1. amorphous SiO2 with 4.1 OH per nm², band of the O-H stretch of hydrogen-bonded OH bonded to Si (one mode per cell) at the reacting site after the step O-H* + (O)2Hf(C5H5)(NMe2)* → (O)3Hf(C5H5)* + HNMe2 (earlier: HfCp(NMe2)3 binds at O-H and loses NMe2 as HNMe2, then the grafted group loses NMe2 as HNMe2 to another O-H), 1.5 nm² cell: r2SCAN+rVV10 (remark: not checked against measurements; one small patch, and a learned potential made the glass; the product may have lower forms) infrared intensity per cell for polarization perpendicular to the surface 0.0 km/mol